{"compound": "gas-phase dissociation MoCp(NH2) → MoCp + NH2", "method": "PBE0-D3(BJ)//ωB97X-D3(BJ)", "remark": "not checked against measurements", "energy required to break the bond at T = 0 K [eV]": 4.17}
{"compound": "Si-terminated C54-TiSi2(111) surface with one Si atom at 0.6 Å depth replaced by Ir", "system": "iridium atom shifts off its nominal site on relaxing, crystal axes a < b < c", "method": "BEEF-vdW on rescaled rev-vdW-DF2 geometries", "remark": "the same calculation in rev-vdW-DF2 missed its lab check on pure metals; the clean surface is partly reconstructed; metastable, as a structure with a displaced host atom lies lower", "E_sub (Ir replacing Si, solid Ir and Si as references) [eV]": 0.52, "segregation energy E_seg with respect to the same type of site at a depth of 4.4 Å (negative if this site is favoured) [eV]": -0.06}
{"compound": "single gas-phase pair of neutral Sc and Hf atoms", "system": "lowest potential curve found, separated-atom asymptote set to zero", "method": "scalar-relativistic r2SCAN", "remark": "not checked against measurements", "E_int at R = 0.7 Å [eV]": 610.8, "E_int at R = 0.8 Å [eV]": 359.8, "E_int at R = 0.9 Å [eV]": 216.7}
{"compound": "[CrO(O2)2(H2O)] in water", "system": "roughly pentagonal pyramidal, singlet, ligand bound by 4 O; ligand, in any protonation state: peroxide", "method": "B3LYP-D4/C-PCM with no outer waters", "O–H bond length of the H with the most positive partial charge [Å]": 0.975, "zero-point vibrational energy [kJ mol⁻¹]": 110.2, "co-ordination number of the chromium centre": 6}
{"compound": "gas-phase reaction CrO2Br2⁻ → CrOBr2⁻ + O", "method": "ωB97M-V//ωB97X-D3(BJ)", "remark": "not checked against measurements; unsure, as CCSD(T) disagrees; the double hybrid and the other functionals disagree", "fragmentation energy at 0 K [eV]": 4.48}
{"compound": "organosilicate glass (SiCOH) with one methyl group to each Si (modelled as Si22C22O33H66)", "system": "one H2O molecule, at one cell's bottleneck, centred 1.71 Å from the nearest atom of the undisturbed glass, closest contact H to O 1.87 Å, at the transition state", "method": "r2SCAN+rVV10", "remark": "the glass is a bond-switching model; a lower path may be missing", "rigid-host harmonic frequency ω of guest mode 7 (in descending order of frequency) [1/cm]": 210, "rigid-host harmonic frequency ω of guest mode 8 (in descending order of frequency) [1/cm]": 170}
{"compound": "loss of one H atom from adsorbed Rh(CH2CHCH2)3 to the Rh(111) surface, leaving Rh(CH2CHCH2)2(CH2CHCH)* and H*, at a CH2CHCH2 precoverage of 3.2 per nm²", "system": "supercell area of 1.57 nm²", "method": "r2SCAN+rVV10//rev-vdW-DF2", "remark": "the same calculation in rev-vdW-DF2 missed its lab check on clean surfaces' barriers; the slab's lower magnetic state isn't used", "forward barrier Ea,fwd, referenced to the adsorbed reactant [eV]": 0.68, "saddle-point energy with respect to the gaseous reactant [eV]": 0.16}
{"compound": "(3 NH2 + 1 NH3) per 4 top Al atoms on AlN(0001)", "system": "reaction Ru(chd)(CO)3 → Ru(chd)(CO)2* + CO (Ru(chd)(CO)3 = tricarbonyl(1,3-cyclohexadiene)ruthenium), lateral cell area 1.00 nm², under 10 Pa of gas", "method": "transition-state theory on rev-vdW-DF2//r2SCAN+rVV10", "remark": "this method missed its lab check on sticking probabilities; the polar slab has an unscreened field", "log₁₀ of the net reaction rate per surface site (s⁻¹) at 150 °C, side reactions ignored": -20.4, "log₁₀ of the net reaction rate per surface site (s⁻¹) at 250 °C, side reactions ignored": -16.5, "log₁₀ of the net reaction rate per surface site (s⁻¹) at 350 °C, side reactions ignored": -13.9, "log₁₀ of the net reaction rate per surface site (s⁻¹) at 450 °C, side reactions ignored": -12.0}
{"compound": "cubic ordered In0.75Al0.25As", "space_group": "P-43m, cubic", "system": "C_Al defect, ordered alloy, at the chemical-potential limit that minimizes the defect formation energy, μ_C = 0 eV and μ_Al = -1.22 eV referenced to the elements", "method": "r2SCAN+rVV10 with HSE06 band edges", "remark": "not checked against measurements", "ΔEf(q = +1) with the Fermi energy at the VBM [eV]": 3.55, "ΔEf(q = 0) with the Fermi energy at the VBM [eV]": 4.52, "ΔEf(q = -1) with the Fermi energy at the VBM [eV]": 5.77, "E_form (EF at midgap) [eV]": 4.07}
{"compound": "aqueous [TeF6]²⁻", "system": "octahedral, singlet", "method": "B3LYP-D4/C-PCM with no outer waters", "zero-point vibrational energy [kJ mol⁻¹]": 18.5, "harmonic νs(Te–L) [1/cm]": 475, "co-ordination number of the tellurium centre": 6}
{"compound": "aqueous conversion of [Mg(HPO4)(H2O)5] (octahedral, singlet, ligand bound by 1 phosphoryl O, protonated at phosphoryl O) to [Mg(HPO4)(H2O)4] (octahedral, singlet, ligand bound by 2 phosphoryl O, protonated at phosphoryl O)", "system": "balanced by liquid water; ligand, in any protonation state: phosphate", "method": "LC-ωPBE-D3(BJ)/SMD//B3LYP-D4 with no outer waters", "remark": "not checked against measurements", "ΔG° at 25 °C [kJ mol⁻¹]": 6.6}
{"compound": "aluminum interstitial in amorphous Y2Si2O7", "system": "in charge state +3, mean value across supercells", "method": "r2SCAN+rVV10 on r2SCAN geometries", "remark": "not checked against measurements; a learned potential made the glass; a lower path may be missing", "Em for migration 10 Å away from the lowest-energy site [eV]": 4.55}
{"compound": "KTaO3 perovskite", "system": "film orientation (001), biaxial strain +3%, space group Amm2 (No. 38), pseudocubic frame with a ≤ b", "method": "DFT-PBEsol", "remark": "the same calculation in r2SCAN+rVV10 missed its lab check; r2SCAN+rVV10 missed a lab check of how strain shifts anatase's soft mode; the soft mode is very sensitive to the pseudopotentials", "ω_soft (E ∥ a) [1/cm]": 223, "soft-mode wavenumber along b [1/cm]": 223, "soft-mode frequency along the c axis [1/cm]": 221, "Δε_soft/ε_ion along a": 0.39, "fraction of the b-axis ionic permittivity due to the soft mode": 0.39, "c-axis soft-mode contribution normalized to the c-axis ionic dielectric constant": 0.88}
{"compound": "TaBr5* dissociation to TaBr4* + Br* over ε-TaN(10-11) with N termination", "method": "rev-vdW-DF2", "remark": "this method missed its lab check; it probably has a faster way to split; a reactant or product has no intact minimum", "saddle-point energy with respect to the gaseous reactant [eV]": -4.44}
{"compound": "amorphous mixed oxide of indium, gallium and zinc in the atomic proportions 2:3:1", "system": "O atom (bonded to 2 In and 1 Ga; 3.10 Å from the defect) at interstitial H (charge -1; as a hydroxyl; nearest metals Ga at 2.5 Å, Ga at 2.7 Å, In at 2.8 Å, In at 3.0 Å and Ga at 3.2 Å)", "method": "DFT-r2SCAN", "remark": "not checked against measurements; a learned potential made the glass; it may ionize in a larger cell; metals trap two of the electrons, and in HSE06 such forms are almost never as stable as charge +1; without the cell's charged background, about 0.2 eV higher per unit of positive charge; with the core hole its sign may differ", "initial-state O 1s binding energy relative to the average for oxygen in the defect-free film [eV]": -0.28, "O 1s BE shift (initial state only, same atom, defective minus pristine) [eV]": -0.06}
{"compound": "gas-phase reaction MoOF4 + SiH3NHSiH3 → MoO(N(SiH3)2)F3 + HF", "system": "second reactant: a molecular model of an imide bridge; surface modeled: silicon nitride", "method": "ωB97M-V//ωB97X-D3(BJ) (ωB97X-V for some structures)", "Eckart tunneling correction factor for the highest transition state at 100 °C": 1.4, "Eckart tunneling correction factor for the highest transition state at 200 °C": 1.3, "Eckart tunneling correction factor for the highest transition state at 300 °C": 1.2, "Eckart tunneling correction factor for the highest transition state at 400 °C": 1.1}
{"compound": "wurtzite Al0.75Sc0.25N with Mg on 2.08% of the cation sites and O on 2.08% of the anion sites", "system": "stress-free, one quasi-random Al35Sc12MgN47O cell", "method": "DFT (LDA)", "open-circuit longitudinal sound velocity along the c axis [km s⁻¹]": 9.05}
{"compound": "rhombohedral IGZO", "space_group": "R3m, rhombohedral", "system": "Be_Ga defect, μi = μi(pure element) for every species", "method": "rev-vdW-DF2 with HSE06 band edges", "remark": "not checked against measurements", "E_form (EF at midgap) [eV]": 0.45, "most stable charge state with the Fermi level at midgap [e]": -1}
{"compound": "β-Si3N4(0001) with 6.0 NH2 and 6.0 NH per nm²", "system": "band of the antisymmetric N-H stretch of weakly hydrogen-bonded NH2 bonded to Si (5 modes per cell) at the reacting site before the step N-H* + Hf(NEtMe)4 → N-Hf(NEtMe)3* + HNEtMe, 1.5 nm² cell", "method": "rev-vdW-DF2", "remark": "not checked against measurements", "infrared intensity per cell for polarization perpendicular to the surface [km/mol]": 18}
{"compound": "Si0.5Ge0.5(100)-(2×1), with one H on each dimer atom", "system": "etch step (*Ge)(*GeH)(*Si)SiH + H2O(g) → (*Ge)(*GeH)SiH(OH) + *SiH (H2O breaking the Si-Si back bond), at the Si that starts bonded to H at 1.49, Si at 2.36, Ge at 2.40 and Ge at 2.45 Å, whose 2.36 Å bond breaks, 1.22 nm² cell", "method": "transition-state theory on r2SCAN+rVV10", "remark": "this method missed its lab check on barriers; one random arrangement of the alloy", "log10(r/s⁻¹) for barrier crossing per vacant site from the gas at 1 Torr and 25 °C": -19.2, "log10(r/s⁻¹) for barrier crossing per vacant site from the gas at 1 Torr and 250 °C": -10.0, "log10(r/s⁻¹) for barrier crossing per vacant site from the gas at 1 Torr and 600 °C": -4.9, "decadic logarithm of the barrier-crossing rate constant in s⁻¹ from the adsorbed state at 25 °C": -13.6, "decadic logarithm of the barrier-crossing rate constant in s⁻¹ from the adsorbed state at 250 °C": -3.1}
{"compound": "O dangling bond backed by one Hf near the amorphous HfO2/monolayer WSe2 interface", "system": "1.2 Å into the amorphous HfO2 from interface 1, total charge 0, reaction: O-H + H′2 → O-H′ + HH′", "method": "HSE06+D3(BJ)", "remark": "one path at one site in one model; not checked against measurements", "ΔEIS relative to a lone neutral passivated DB and H2 gas [eV]": -0.18, "energy of the final configuration relative to an isolated uncharged passivated centre and one H2 molecule in vacuum [eV]": -0.18}
{"compound": "Ge-for-Ga substitution at the (10-10) 180° domain wall of wurtzite-structure GaN", "system": "IDB* (zigzag) domain wall, total defect charge q = +1, one per 99 Å² of wall area", "method": "r2SCAN+rVV10", "shortest bond length of Ge at its most favorable position at the domain wall [Å]": 1.86, "q_Bader(Ge) at the most stable domain-wall site [e]": 2.09, "smallest Ge bond length, lower-energy domain [Å]": 1.88, "QTAIM (Bader) net charge of Ge in its favored domain [e]": 2.07}
{"compound": "gas-phase reaction Si(nPr)(OMe)3 → SiH(OMe)3 + propene", "method": "CCSD(T)//PBE0-D3(BJ)", "remark": "not checked against measurements", "one-step enthalpy of the transition state relative to the reactants at 298 K [kJ mol⁻¹]": 327.7}
{"compound": "m-phase ZrO2 (P21/c) containing strontium at 3.12% and tungsten at 3.12% of all cations", "system": "fully relaxed, single Zr30SrWO64 SQS", "method": "DFT-HSE06", "remark": "not checked against measurements", "shortest lattice parameter of the pseudocubic cell [Å]": 5.165, "intermediate pseudocubic lattice parameter [Å]": 5.205, "largest pseudocubic lattice parameter [Å]": 5.336}
{"compound": "W in place of one Pd atom 3.9 Å below the Pd(100) surface", "method": "BEEF-vdW on rescaled rev-vdW-DF2 geometries", "remark": "the same calculation in rev-vdW-DF2 missed its lab check on pure metals", "E_sub (W replacing Pd, solid W and Pd as references) [eV]": -1.21}
{"compound": "m-Hf0.5Zr0.5O2 (111) slab in vacuum (P21/c, 3 cation layers)", "system": "interleaved Hf and Zr planes, each face modified by 4 replacement(s) of one O with 2 F per 49 Å² cell", "method": "r2SCAN+rVV10", "remark": "not checked against measurements", "average bond distance of surface fluorine coordinated by 1 cation [Å]": 1.89, "average partial charge (Bader) on surface F attached to 1 cation [e]": -0.66, "⟨M–F⟩ bond length of 2-coordinated surface F atoms [Å]": 2.15, "average q_Bader of surface F bound to 2 cations [e]": -0.74, "⟨M–F⟩ bond length of 3-coordinated surface F atoms [Å]": 2.25, "average q_Bader of surface F bound to 3 cations [e]": -0.77}
{"compound": "monoclinic (P21/c) ZrO2 with La on 12.5% of the cation sites, Ce on 6.25% of the cation sites and compensating vacancies on 3.12% of the O sites", "system": "stress-free, one quasi-random Zr26La4Ce2O62 cell", "method": "DFT-r2SCAN", "remark": "not checked against measurements", "orientationally averaged ε∞": 4.86}
{"compound": "the (10-13)[1-210] symmetric tilt grain boundary in hcp Re", "method": "DFT-r2SCAN", "largest interstitial void radius, measured to the nearest nucleus [Å]": 2.08}
{"compound": "Si(100)-(2×1), with one F on each dimer atom", "system": "etch step (*Si)GeF3 + *Si-F → *Si + *Si + GeF4(g) (GeF4 leaving, with a neighbour's F; once the site has reacted with 2 F2; Ge in place of the reacting Si atom), 1.18 nm² cell", "method": "RPBE//r2SCAN+rVV10", "remark": "r2SCAN+rVV10 missed its lab check on desorption", "ΔE_rxn including desorption of the products [eV]": 0.96, "reaction energy of the product desorption step [eV]": -0.30}
{"compound": "gas-phase ligand-exchange reaction CrO2Cl2 + Zn(C2H5)2 → CrO2(C2H5)Cl + Zn(C2H5)Cl", "method": "PBE0-D3(BJ)//ωB97X-D3(BJ)", "remark": "not checked against measurements", "298 K activation enthalpy for the singlet channel measured from the separated-reactant asymptote [kJ mol⁻¹]": 15.6}
{"compound": "cubic yttrium dodecaboride", "space_group": "Fm-3m, cubic", "system": "r2SCAN-relaxed structure", "method": "PBEsol + Boltzmann transport with a constant mean free path", "remark": "the same calculation in r2SCAN missed its lab check", "ordinary low-field Hall coefficient RH at 295 K (negative for electrons) [×10⁻¹⁰ m³/C]": -4.75}
{"compound": "BF3 adsorbed at the hydroxylated (111) facet of bixbyite-structured Y2O3 bearing 3.1 bridging OH groups per nm²", "system": "intact molecule, surface coverage 0.52 nm^-2", "method": "ωB97M-V//r2SCAN+rVV10", "remark": "not checked against measurements", "ΔE_ads (negative means binding) [eV]": -3.11}